TlLi₂AsI₆ (R3̄), uniaxial [0001] strain of +2% / MS-B86bl / average volume per atom 41.0 A^3/atom
SnGaAg (Fmmm) / DFT (PBEsol) / average volume per atom 20.5 A^3/atom
Zn₆Ru₂CdCa₃ (R3m) / PET-OMAD-S (machine-learned potential) / average volume per atom 17.4 A^3/atom
PtV₃Hf₂ (R3̄m), uniaxial [0001] strain of +0.75% / r2SCAN+D3(BJ) / average volume per atom 16.1 A^3/atom
CsScS2 (P-3m1) / rev-vdW-DF2 / average volume per atom 25.6 A^3/atom
Sc2LaNi (P4mm) / TM / average volume per atom 22.9 A^3/atom
hafnium trisulfide (P2₁/m) / rVV10 / average volume per atom 21.0 A^3/atom
dimolybdenum carbide (P3̄m1) / r2SCAN+D3(BJ)-ATM / average volume per atom 12.4 A^3/atom
B1 barium oxide / HSE06 hybrid DFT / average volume per atom 21.2 A^3/atom
SrTiN2 (P4/nmm) / CHGNet 0.3.0+D3(BJ) (machine-learned potential) / average volume per atom 14.2 A^3/atom
TiNa₂Cs₂Te₄ (C222) / PET-MAD-S 1.6+D3(BJ) (machine-learned potential) / average volume per atom 40.6 A^3/atom
Ga₂LuN₃ (Imm2) / DFT (PBEsol) / average volume per atom 12.9 A^3/atom